{"compound": "Rb3TiOF5", "space_group": "I4mm", "method": "r2SCAN meta-GGA", "field gradient Vzz (Ti) [×10²¹ V/m²]": -6.96, "field gradient's asymmetry (Ti)": 0.00, "quadrupole coupling size (Ti) [MHz]": 41.6, "highest NQR line (Ti) [MHz]": 8.91, "field gradient Vzz (O) [×10²¹ V/m²]": -3.15, "field gradient's asymmetry (O)": 0.00}
{"compound": "TiNi₄Al₃", "space_group": "No. 123", "method": "r2SCAN meta-GGA", "field gradient Vzz (Ti) [×10²¹ V/m²]": -0.83, "field gradient's asymmetry (Ti)": 0.00, "quadrupole coupling size (Ti) [MHz]": 4.94, "highest NQR line (Ti) [MHz]": 1.06, "field gradient Vzz (Ni) [×10²¹ V/m²]": 0.97, "field gradient's asymmetry (Ni)": 0.13}
{"compound": "MnTiS₃", "space_group": "No. 148", "method": "r2SCAN meta-GGA", "field gradient Vzz (Mn) [×10²¹ V/m²]": -0.119, "field gradient's asymmetry (Mn)": 0.00, "quadrupole coupling size (Mn) [MHz]": 0.950, "highest NQR line (Mn) [MHz]": 0.285, "field gradient Vzz (Ti) [×10²¹ V/m²]": -0.25, "field gradient's asymmetry (Ti)": 0.00}
{"compound": "YNb2Ru2", "space_group": "I4/mmm", "method": "r2SCAN meta-GGA", "field gradient Vzz (Y) [×10²¹ V/m²]": 2.78, "field gradient's asymmetry (Y)": 0.00, "field gradient Vzz (Nb) [×10²¹ V/m²]": 9.12, "field gradient's asymmetry (Nb)": 0.00, "quadrupole coupling size (Nb) [MHz]": 70.6, "highest NQR line (Nb) [MHz]": 11.8}
{"compound": "TaVSn", "space_group": "No. 107", "method": "r2SCAN meta-GGA", "field gradient Vzz (Ta) [×10²¹ V/m²]": -4.00, "field gradient's asymmetry (Ta)": 0.00, "quadrupole coupling size (Ta) [MHz]": 307, "highest NQR line (Ta) [MHz]": 65.7, "field gradient Vzz (V) [×10²¹ V/m²]": -0.97, "field gradient's asymmetry (V)": 0.00}
{"compound": "BaMn₈O₁₆", "space_group": "No. 13", "method": "r2SCAN+U", "field gradient Vzz (Ba) [×10²¹ V/m²]": 8.13, "field gradient's asymmetry (Ba)": 0.78, "quadrupole coupling size (Ba) [MHz]": 46.4, "highest NQR line (Ba) [MHz]": 25.5}
{"compound": "C₁₆H₁₄INS", "space_group": "No. 2", "method": "r2SCAN+rVV10", "field gradient Vzz (N) [×10²¹ V/m²]": -5.05, "field gradient's asymmetry (N)": 0.04, "quadrupole coupling size (N) [MHz]": 2.50, "highest NQR line (N) [MHz]": 1.90, "field gradient Vzz (S) [×10²¹ V/m²]": 15.9, "field gradient's asymmetry (S)": 0.49}
{"compound": "HfCuGe2", "space_group": "P4/nmm", "method": "r2SCAN meta-GGA", "field gradient Vzz (Hf) [×10²¹ V/m²]": -1.09, "field gradient's asymmetry (Hf)": 0.00, "quadrupole coupling size (Hf) [MHz]": 88.6, "highest NQR line (Hf) [MHz]": 19.0, "field gradient Vzz (Cu) [×10²¹ V/m²]": 1.18, "field gradient's asymmetry (Cu)": 0.00}
{"compound": "Pd₂AgAl₈", "space_group": "No. 12", "method": "r2SCAN meta-GGA", "field gradient Vzz (Pd) [×10²¹ V/m²]": -2.63, "field gradient's asymmetry (Pd)": 0.42, "quadrupole coupling size (Pd) [MHz]": 41.9, "highest NQR line (Pd) [MHz]": 12.2, "field gradient Vzz (Ag) [×10²¹ V/m²]": 2.95, "field gradient's asymmetry (Ag)": 0.68}
{"compound": "C₁₇H₁₈BrO₂P", "space_group": "No. 2", "method": "r2SCAN+rVV10", "field gradient Vzz (P) [×10²¹ V/m²]": 2.30, "field gradient's asymmetry (P)": 0.44, "field gradient Vzz (Br) [×10²¹ V/m²]": 75.3, "field gradient's asymmetry (Br)": 0.09, "quadrupole coupling size (Br) [MHz]": 562, "highest NQR line (Br) [MHz]": 282}
{"compound": "YAgCl₄", "space_group": "No. 10", "method": "r2SCAN+rVV10", "field gradient Vzz (Ag) [×10²¹ V/m²]": 6.26, "field gradient's asymmetry (Ag)": 0.20, "field gradient Vzz (Y) [×10²¹ V/m²]": -5.06, "field gradient's asymmetry (Y)": 0.92}
{"compound": "Hf3CrCo8", "space_group": "R3m", "method": "r2SCAN meta-GGA", "field gradient Vzz (Cr) [×10²¹ V/m²]": 0.37, "field gradient's asymmetry (Cr)": 0.00, "quadrupole coupling size (Cr) [MHz]": 1.35, "highest NQR line (Cr) [MHz]": 0.674}
{"compound": "LiNpNSe", "space_group": "No. 166", "method": "r2SCAN meta-GGA", "field gradient Vzz (Li) [×10²¹ V/m²]": 0.025, "field gradient's asymmetry (Li)": 0.00, "quadrupole coupling size (Li) [MHz]": 0.024, "highest NQR line (Li) [MHz]": 0.012, "field gradient Vzz (N) [×10²¹ V/m²]": -0.017, "field gradient's asymmetry (N)": 0.00}
{"compound": "YMg4Ga2", "space_group": "Cmmm", "method": "r2SCAN meta-GGA", "field gradient Vzz (Y) [×10²¹ V/m²]": 2.34, "field gradient's asymmetry (Y)": 0.03, "field gradient Vzz (Ga) [×10²¹ V/m²]": 0.68, "field gradient's asymmetry (Ga)": 0.86, "quadrupole coupling size (Ga) [MHz]": 2.81, "highest NQR line (Ga) [MHz]": 1.57}
{"compound": "TmNiGe", "space_group": "No. 62", "method": "r2SCAN meta-GGA", "field gradient Vzz (Ni) [×10²¹ V/m²]": 3.09, "field gradient's asymmetry (Ni)": 0.74, "quadrupole coupling size (Ni) [MHz]": 12.1, "highest NQR line (Ni) [MHz]": 6.59, "field gradient Vzz (Ge) [×10²¹ V/m²]": 6.70, "field gradient's asymmetry (Ge)": 0.28}
{"compound": "SrAgAs", "space_group": "P63/mmc", "method": "r2SCAN meta-GGA", "field gradient Vzz (Sr) [×10²¹ V/m²]": -0.117, "field gradient's asymmetry (Sr)": 0.00, "quadrupole coupling size (Sr) [MHz]": 0.862, "highest NQR line (Sr) [MHz]": 0.144, "field gradient Vzz (Ag) [×10²¹ V/m²]": 19.2, "field gradient's asymmetry (Ag)": 0.00}